Formula	Space group	Theory	Energy offset between the first and second valence bands [eV]
KLa5S8	I-4, tetragonal	r2SCAN	0.00
C6H20Cl4N4	C2/m, monoclinic	r²SCAN+rVV10	0.01
Rb2LiGaBi2	Ibam, orthorhombic	r²SCAN+rVV10	0.11
Ba2ZnS3	Pnma, orthorhombic	r²SCAN+rVV10	0.00
Na3NiCo3O8	R-3m	r²SCAN+U	0.07
Ga3AlN4	Cm, monoclinic	r2SCAN	0.01
YCuTe2	P-421m, tetragonal	r²SCAN+rVV10	0.00
Y2O(CN2)2	C2/c, monoclinic	r2SCAN	0.00
TlPd2Se3	P-3m1, trigonal	r2SCAN	0.63
K3Sc2InO6	C2/m, monoclinic	r2SCAN	0.00
RbAg(NO3)2	P21/c, monoclinic	r2SCAN	0.00
chalcopyrite LiInSe2	I-42d	r²SCAN+rVV10	0.01
K2TiO3	Cmcm, orthorhombic	r2SCAN	0.00
Sc2Te3	R-3m	r²SCAN+rVV10	0.00
WMoSe4	P-6m2, hexagonal	r²SCAN+rVV10	0.35
Ba3SrMg2Te2O12	R3m, rhombohedral	r2SCAN	0.01